- Sc3Ru3Ge2Si (space group P-62m), (10-10) surface, 12.0 Å film: DFT (PBEsol) γ_surf 2.15 J/m2
- tetragonal TlS (space group I4/mcm), Ge substituting for Tl (4-fold site), 1 in 16: PET-OMat-S (machine-learned potential) substitution energy E_sub -0.86 eV
- U-Ni compound UNi₂ (space group P6₃/mmc, hexagonal), substitutional Nb on the U site, 1-in-12 replacement: MACE-MPA-0 (machine-learned potential) substitution energy E_sub 0.26 eV
- lanthanum tantalate (space group I4₁/a, tetragonal), (001) surface plane, thickness t = 11.5 Å: vdW-DF2 (remark: doubtful: it includes the strain energy of another functional's geometry) γ_surf 0.81 J/m2
- magnesium platinum antimonide (Mg₂Pt₉Sb) (space group P4/mmm, tetragonal): DFT (r2SCAN) electronic density of states near the Fermi level (within about 0.4 eV) 0.586 states/eV per atom
- Tl2ZrSe3 (space group P21/m), (010) surface, 8.0 Å film: DFT (r2SCAN) calculated minimum direct band gap 2.165 eV
- Ta-Mo compound TaMo₂ (space group P4/mmm, tetragonal): EAM (force field) GH 99.70 GPa, isotropic Young's modulus in the Voigt–Reuss–Hill (VRH) scheme 262.0 GPa, C11 356.6 GPa, C12 171.9 GPa, C13 172.2 GPa, C33 364.9 GPa
- magnesium yttrium aluminum germanide (MgYAlGe₂) (space group P3m1, trigonal), (11-20) surface plane, thickness t = 8.5 Å: DFT (LDA) (remark: doubtful: it includes the strain energy of another functional's geometry) γ_surf 1.14 J/m2
- lanthanum palladium copper germanide (La₂PdCuGe₂) (space group P-6m2, hexagonal), neutral Pd self-interstitial, 24-atom simulation cell, with respect to the elemental phases: SG4 (remark: doubtful: it includes the strain energy of another functional's geometry) defect formation enthalpy ΔHf 0.25 eV
- Ru-Ni-Al compound Ru₂Ni₃Al₅ (space group Cmmm, orthorhombic), (100) surface plane, thickness t = 6.1 Å: HISS calculated energy band gap 0.00 eV
- Rh3Pt (space group P4/mmm): hybrid DFT (HSE06) (remark: doubtful: it includes the strain energy of another functional's geometry) formation energy per atom -0.03 eV/atom
- zirconium dioxide (space group Pca2₁, orthorhombic), substitutional Re on the Zr site, 1-in-8 replacement: rMS-RPBEl (remark: doubtful: differences from other cells or methods may come from unequal k-meshes, smearings or other settings) maximum local spin moment 2.394 μ_B
- cerium rhodium boride (CeRh₃B₂) (space group P6/mmm, hexagonal): OFR2 electronic density of states near the Fermi level (within about 0.4 eV) 0.682 states/eV per atom, spin polarization near EF 37.45 %, maximum local spin moment 0.744 μ_B; vs observed: ordered moment 0.56 μB (for Ce, polarized neutron diffraction)
- CoTe (space group P4/nmm), sheet, 2 layers: TASK electronic density of states near the Fermi level (within about 0.2 eV) 0.960 states/eV per atom
- Ti-Au-Al compound TiAu₂Al (space group P4/mmm, tetragonal), (110) surface plane, thickness t = 4.3 Å: MS0 maximum local spin moment 1.046 μ_B
- sodium silver fluoride (NaAgF₄) (space group I4/mcm, tetragonal), neutral Na monovacancy, 24 atoms per supercell: DD-PBE0 (remark: doubtful: the moment doesn't fit the electron count, so bands are partly filled on this k-mesh) calculated largest Eg near the Fermi energy 3.534 eV, calculated energy gap between occupied and unoccupied states 0.000 eV, net spin magnetization integrated over the cell 0.750 μ_B, maximum local spin moment 0.099 μ_B